We ran rev-vdW-DF2 on CF2 adsorbed on bare Ir(111) (coverage 0.98 per nm², intact) and found that its shortest interfacial C-Ir bond, adsorbate C to substrate Ir is 2.07 Å.